Formula; Space group; System; Theory; Remark; ²⁷Al Fermi contact coupling A_iso [MHz]; ²⁷Al anisotropic hyperfine constant b (A∥ = a + 2b) [MHz]
wurtzite aluminum nitride; No. 186; complex of germanium at the aluminum position and magnesium at the aluminum position, charge +1, spin 1/2, about Cs symmetry, nucleus: Al with 4 N at 1.87 to 1.91 Å, 1.91 Å from the atom with the most spin, mean of 2 alike; HSE06; the isotropic part lacks core polarization; -26.1; 1.01